Computed values

tetragonal In2CaSb (P4/mmm)
functional: HSE06
computed band gap: 0.00 eV

hexagonal Co3Ta (P63/mmc)
functional: r²SCAN
computed band gap: 0.00 eV

beta-WO3 (Pbcn), -2% biaxial strain parallel to (001)
functional: HSEsol
computed band gap: 2.67 eV
experiment: unstrained WO3 (phase not stated): band gap = 2.8 eV (orthorhombic)

hexagonal GaAlHf6P (P-6)
functional: HSEsol
computed band gap: 0.00 eV